Calculated properties

compound, space group, case, functional, remark, result
melt-quenched amorphous InGaZnO4 (quench rate 3 K/ps), -, "Ga atom (neighbours O at 1.82, 1.83, 1.88 and 1.88 Å; nearest metal Ga at 3.00 Å), defect-free, melt-quenched sample 4", r²SCAN, not checked against measurements; a learned potential made the glass, initial-state Ga 1s core-level binding energy shift relative to the Ga average in the defect-free film 0.06 eV
diamond cubic Si, "Fd-3m, #227", "(Zn_Si + C_Si) complex, charge -1, spin 1/2, about Cs symmetry, nucleus: Si with 3 Si at 2.33 to 2.37 Å and 1 Zn at 2.51 Å, with the most spin, mean of 2 alike", DD-PBE0 on HSE06 geometries, the isotropic part lacks core polarization, A_iso(²⁹Si) -107 MHz; ²⁹Si anisotropic hyperfine parameter b (with A∥ = a + 2b) -22.5 MHz
Ir, "Fm-3m, #225", "Os on Ir's site at the 1/2⟨110⟩ edge dislocation, b = 1/2⟨110⟩, ξ ∥ ⟨112⟩, (111) glide plane, defect repeated periodically every 9.4 Å along the line", PBEsol, -, Os nearest-neighbour distance in bulk 2.69 Å; Löwdin partial charge of Os in bulk material 0.18 e
an isolated pair of neutral H and Ta atoms, -, "lowest electronic state found, relative to the separate atoms", scalar-relativistic LDA, "not checked against measurements; lacks spin-orbit coupling, which matters here", interaction potential at an internuclear distance of 0.45 Å 173.3 eV; interaction potential at an internuclear distance of 0.5 Å 127.7 eV; interaction potential at an internuclear distance of 0.6 Å 71.34 eV; interaction potential at an internuclear distance of 0.7 Å 41.17 eV; interaction potential at an internuclear distance of 0.8 Å 24.09 eV; interaction potential at an internuclear distance of 0.9 Å 13.89 eV
monoclinic Ga2O3, -, "(Va_Ga + Sn_Ga) complex, lowest-energy configuration for each charge state", DD-r²SCAN, not checked against measurements, "ΔV_rel (q = -2, E_F = E_V) 7.4 Å³; relaxation volume for q = -2, E_F at the CBM -7.0 Å³; biaxial strain coefficient of the formation energy ((001) plane, tensile strain positive) in charge state -2, Fermi energy at the valence-band maximum -41 meV/%; linear coefficient of E_f(ε) for uniaxial stress in the [100] direction, ε > 0 in tension, charge state -2, ε_F at the VBM -98 meV/%"
α-cristobalite SiO2(101) with 4.9 single silanols per nm², -, "reaction O-Zr(NMe2)3* + NH3 → O-Zr(NH2)(NMe2)2* + HNMe2 (co-reactant's ligand exchange; following O-H* + Zr(NMe2)4 → O-Zr(NMe2)3* + HNMe2; the grafted Zr is bonded to one O and one OH of the surface), 1.63 nm² cell", ωB97M-V//r²SCAN+rVV10, not checked against measurements; other bonds change too, "reaction energy from separated reactants to separated products -1.00 eV; ΔE_rxn from the separated reactants to the adsorbed products, prior to desorption -2.00 eV; desorption energy E_des (gaseous product) 1.01 eV"
"hydrogenated amorphous silicon carbonitride (a-SiCN:H, 39 at.% H, Si36N22C28H54 cell)", -, "reaction Si-N + CH3OH → Si-OCH3 + H-N of one molecule with one Si-N bond, for cleavage of one 1.79 Å bond chosen for its low final-state energy, with attack on Si bound to 4 N and the leaving N bridging 3 Si at 112° and 127° to the cleaved bond", PBE0-D3(BJ) on r²SCAN+rVV10 geometries, the same calculation in r2SCAN+rVV10 missed its lab check on reaction energies; the glass is a bond-switching model, ΔE_r with respect to the isolated gas molecule and the empty glass host (exothermic if < 0) -1.81 eV
HfZrO4, P21, "interstitial Na, an ordered alloy", DD-RSH-CAM, this charge state isn't settled, "nearest-neighbour Na–O distance, charge state +1 1.99 Å; nearest-neighbour Na–O distance, charge state -1 2.03 Å"